| crystal | space group | system | method | remark | surface energy [J/m2] |
|---|---|---|---|---|---|
| Pb3Sn2S4Se | I4mm | (100) surface, 6.2 Å film | optB88-vdW | doubtful: it includes the strain energy of another functional's geometry | 0.55 |
| InPt8 (001) | I4/mmm | 5.9-Å-thick slab | mBEEF | doubtful: it includes the strain energy of another functional's geometry | 1.85 |
| PdAu | Pmma | (100) surface, 9.3 Å film | r²SCAN | - | 1.19 |
| IrHf2 (100) | I4/mmm | 8.1-Å-thick slab | LDA | doubtful: it includes the strain energy of another functional's geometry | 2.98 |
| AuBa2P (110) | Fm-3m | 16.5-Å-thick slab | HSE | - | 0.49 |
| AuSr6Ba2 (111) | Fm-3m | 7.0-Å-thick slab | GGA-PBEsol | - | 0.33 |
| In2Hf (001) | I4_1/amd | 6.7-Å-thick slab | r2SCAN+SOC | doubtful: it includes the strain energy of another functional's geometry | 1.26 |
| YGeBi | Cmcm | (001) surface, 12.4 Å film | SevenNet-0 (machine-learned potential) | - | 0.40 |
| NbCrCN (11-20) | R3m | 4.6-Å-thick slab | HSE12s | doubtful: it includes the strain energy of another functional's geometry | 3.84 |
| Sn2Zn2Eu (100) | P4/nmm | 4.5-Å-thick slab | HISS | doubtful: it includes the strain energy of another functional's geometry | 0.69 |
| YGa3Al2 | P-3m1 | (11-20) surface, 6.8 Å film | r²SCAN | - | 0.97 |
| In2AsBi (110) | I-42d | 9.2-Å-thick slab | r2SCAN+D3(BJ) | doubtful: it includes the strain energy of another functional's geometry | 0.52 |
| RbSnCl3 | Amm2 | (010) surface, 11.4 Å film | HISS | doubtful: it includes the strain energy of another functional's geometry | -0.05 |
| Ni2SrGe2 (101) | I4/mmm | 3.8-Å-thick slab | HISS | doubtful: it includes the strain energy of another functional's geometry | 1.00 |
| FrZnBi | P-6m2 | (11-20) surface, 7.0 Å film | PET-MAD-S 1.6 (machine-learned potential) | - | 0.29 |
| IrFe4 (110) | I4/m | 4.6-Å-thick slab | GGA-PBEsol | - | 2.99 |
| La2Mg5Ca (100) | I4/mmm | 9.9-Å-thick slab | r²SCAN | doubtful: the cells may differ in a second way, such as a distortion that only some of them made, so their differences needn't come from the stated change | 0.74 |
| Pd3MoHf4 (110) | P4/mmm | 11.5-Å-thick slab | GGA-PBEsol | - | 1.92 |
| Ni2KSb2P2 (100) | Immm | 6.3-Å-thick slab | MACE-MPA-0 (machine-learned potential) | - | 0.52 |
| GaCo6Fe5 (001) | Immm | 6.0-Å-thick slab | SevenNet-l3i5 (machine-learned potential) | - | 2.82 |
| Al2AgMn (110) | P4/mmm | 5.9-Å-thick slab | LDA | doubtful: it includes the strain energy of another functional's geometry | 1.91 |
| Mn2ZrB2 (100) | I4/mmm | 8.4-Å-thick slab | r²SCAN | - | 2.44 |
| Ga3La3Ge (010) | Imm2 | 11.1-Å-thick slab | HSE | doubtful: it includes the strain energy of another functional's geometry | 1.21 |
| InCu4Au4 (100) | I4/m | 16.1-Å-thick slab | r²SCAN | - | 0.93 |
| NiCo2Ru2Si10 (110) | C2/m | 9.1-Å-thick slab | WC | doubtful: it includes the strain energy of another functional's geometry | 1.94 |
| ScCuOS | R-3m | (11-20) surface, 9.0 Å film | GGA-PBEsol | - | 0.88 |
| KFeMo2O8 | P-3m1 | (10-10) surface, 14.8 Å film | PET-OMat-S (machine-learned potential) | - | 1.91 |
| NiPd2CoFe4 (110) | P4mm | 7.5-Å-thick slab | r²SCAN | doubtful: it includes the strain energy of another functional's geometry | 2.10 |
| NiCuSbS3 (010) | P2_12_12_1 | 11.1-Å-thick slab | HSE | - | 0.62 |
| Hf2NiZnN | P4/nmm | (100) surface, 13.6 Å film | r2SCAN+rVV10 | doubtful: it includes the strain energy of another functional's geometry | 2.01 |
| CrTi2Zr2N5 (110) | I4mm | 4.4-Å-thick slab | GGA-PBEsol | not the ground state | 1.42 |
| Zr2AgAl | I4/mmm | (100) surface, 6.4 Å film | r²SCAN | - | 1.61 |